Calculated properties

Task: estimate the r2SCAN meta-GGA result for the (011) surface of Cs15CuPd8I16Cl32 in Cm.
Answer: surface energy 0.12 J m⁻²

Q: What does r2SCAN meta-GGA give for the (10-10) surface of Nd3MgAlS7 in P63?
A: The surface energy is 0.85 J m⁻².

Task: estimate the r2SCAN+rVV10 result for the (10-13) surface of Bi4GeS7 in P-3m1.
Answer: surface energy 0.43 J m⁻²

Task: estimate the r2SCAN meta-GGA result for CuLiN4P2(101) surface in I-4 (remark: may be polar).
Answer: surface energy 1.97 J m⁻²

Q: What does r2SCAN meta-GGA give for the (0001) surface of YGe4 in P-3m1?
A: The surface energy is 0.51 J m⁻².

Task: estimate the r2SCAN meta-GGA result for a (0001)-oriented surface of tellurobismuthite (Bi2Te3).
Answer: surface energy 0.04 J m⁻²

Q: What does r2SCAN meta-GGA give for Al20Mo9Zn7(201) surface in C2/m?
A: The surface energy is 1.90 J m⁻².

Q: What does r2SCAN+rVV10 give for the (110) surface of Ca3SbO in Pm-3m?
A: The surface energy is 0.50 J m⁻².

Task: estimate the r2SCAN+rVV10 result for HgNb8P4Se8(0001) surface in P-6m2.
Answer: surface energy 0.19 J m⁻²

Task: estimate the r2SCAN meta-GGA result for the (311) surface of Ni7O8 in Fm-3m (remark: may be polar).
Answer: surface energy 1.75 J m⁻²

Q: What does r2SCAN+rVV10 give for AgKLiS2SbSe2(100) surface in C2?
A: The surface energy is 0.31 J m⁻².

Task: estimate the r2SCAN meta-GGA result for the (11-1) surface of InAl2Cl7 in C2.
Answer: surface energy 0.04 J m⁻²